{"compound": "gaseous Co(CO)2(NO)(NMe3)", "system": "name: dicarbonyl(nitrosyl)(trimethylamine)cobalt", "method": "ωB97M-V without VV10//ωB97X-D3(BJ)", "remark": "not checked against measurements; spin-contaminated", "α_iso (static, electronic) [Å3]": 18.3}